Simulation summary

Within PBEsol, WTi$_{3}$O$_{8}$ [P2/m] (+1.5% shear strain between [010] and [001]) is found to have a mean distance to the nearest neighbour of 1.940 Å, a shortest distance from O to its first shell of neighbours of 1.908 Å and a longest distance from O to its first shell of neighbours of 2.022 Å. Ti3NbO8 [Immm] (on the lattice of Ti3VO8) was studied in PBEsol, where its mean distance to the nearest neighbour equals 1.941 Å and its mean distance from the Nb site to its 6 nearest neighbours equals 1.967 Å.